r2SCAN run on 4H-SiC crystal grown in hydrogen (10^−1 bar, 2200 °C, anion share 1) with Al incorporated at 10^17.8 cm⁻³ and then heat-treated at 1200 °C (remark: hydrogen from H2 or its compound with the anion, whichever gives it the lower chemical potential) finished: log10 hole carrier concentration (cm-3) = 17.31, acceptor level measured from the valence-band edge = 0.160 eV, common logarithm of the compensating charge per cubic centimetre = 13.73, supersaturation (μ − μ_sat) = -2.09 eV